r2SCAN run on Cu2Al7 in P-31m finished: phonon-limited resistivity along the c axis at room temperature = 5.732 μΩ-cm, mean free path le of conduction electrons at room temperature = 15.41 nm